First-principles data

## EI fragmentation Rh(CO)(PF3) + e⁻ → [PF3]⁺ + Rh(CO) + 2e⁻ (gas phase)
B2GP-PLYP-D3(BJ)//ωB97X-D3(BJ) results
remark: not checked against measurements
thermochemical onset at 0 K: 12.89 eV

## Si2N2O (Cmc2_1, orthorhombic), point defect H(i), charge -1, C1 symmetry, local vibrational mode: the highest of 2, mainly a stretch of Si-H
r2SCAN results
KE(defect H)/KE(mode): 0.97
fractional contribution to the mode kinetic energy from a Si neighbour 1.52 Å away from the H of the defect: 0.02

## gas-phase DEA reaction GaCl(NH3) + e⁻ → Ga(NH3) + Cl⁻
CCSD(T)//ωB97X-D3(BJ) results
remark: not checked against measurements
thermochemical onset at 0 K: 1.24 eV

## wurtzite BeO (P63mc), Mo on Be's site
r2SCAN with HSE06 band edges results
remark: less sure for a partly filled d or f shell; an unsure finite-size correction; a charge may not be stable; the host's gap may be too narrow
ε(2-/3-) − Ev: 8.58 eV
Ec − ε(2-/3-): 0.98 eV

## Mo(110), with half a layer of O in threefold hollows (2×1), surface Mo atom (bonded to O, H and 10 Mo; 1.2 Å below the adsorbate-free surface's top heavy atom; one of 2 alike) beside adsorbed atomic H, coverage 0.89 per nm²
r2SCAN+rVV10 results
interatomic distance between bonded Mo and O atoms: 2.05 Å
interatomic distance between bonded Mo and H atoms: 2.08 Å
min. Mo-Mo bond distance: 2.60 Å
maximum Mo–Mo bond length: 3.21 Å

## clean (0001) surface of ruthenium, reaction [C2H3O2]* + Ru(C6H6)(chd) → [C2H3O2]Ru(C6H6)* + chd (Ru(C6H6)(chd) = (benzene)(1,3-cyclohexadiene)ruthenium) at a full inhibitor layer of acetic acid (bound by AcOH → C2H3O2* + ½ H2; 7.6 per nm²), 1.57 nm² supercell, gas pressure 10 Pa
transition-state theory on optB88-vdW//r2SCAN+rVV10 results
remark: not checked against measurements; from a constrained structure, not a true saddle; the true top may be higher; with estimated vibrations
activation energy of the reaction from the adsorbed state, from the local Arrhenius slope at 250 °C: 2.72 eV
log10 of the first-order rate constant for reaction of the adsorbed species, in s⁻¹, at 250 °C: -13.4
log10 of the reactive sticking coefficient at 250 °C: -28.3

## bixbyite In2O3 (Ia-3, cubic), point defect Li(In), Wyckoff 24d, CN = 6 (O), d_avg = 2.19 Å, μi = μi(elemental phase)
r2SCAN with HSE06 band edges results
remark: not checked against measurements
formation energy with the Fermi level at midgap: 3.65 eV
favoured charge state with the Fermi energy at the middle of the band gap: 0.00 e

## polar orthorhombic (Pca21) ZrO2 with Gd on 12.5% of the cation sites and compensating vacancies on 3.12% of the O sites, (001) film at 0% biaxial strain, one quasi-random Zr28Gd4O62 cell
r2SCAN results
remark: not checked against measurements; a more distorted form of the stress-free polar phase is lower
mean strain-clamped static permittivity, electronic plus ionic: 26.8
ε⊥ (static, normal to the film plane, fixed strain): 32.0
mean high-frequency relative permittivity: 4.86
εa at fixed strain (static, long axis): 21.3
clamped static relative permittivity along b: 26.9
clamped static relative permittivity along the polar axis c: 32.0